{"formula": "Rb4MnNi3F12", "sg": "R-3m", "xc": "PBE+U", "ΔEf [eV per atom]": -2.74}
{"formula": "orthorhombic TiMoCoAl", "sg": "Pmmm", "xc": "r²SCAN", "remark": "doubtful: it includes the strain energy of another functional's geometry", "ΔEf [eV per atom]": -0.21}